Computed values

| compound | case | method | remark | harmonic wavenumber (intensity-weighted mean) [cm-1] | harmonic wavenumber with D in place of H [cm-1] |
|---|---|---|---|---|---|
| bare Rh(111) | band of the symmetric Rh-N stretch of NH2 bonded to two Rh (2 modes per cell) at the reacting site after the step N2H4 → NH2* + NH2* (N2H4 dissociates at its N-N bond), 1.0 nm² cell | r²SCAN+rVV10 | such values missed their lab check in r2SCAN+rVV10; the product may have lower forms | 513 | 484 |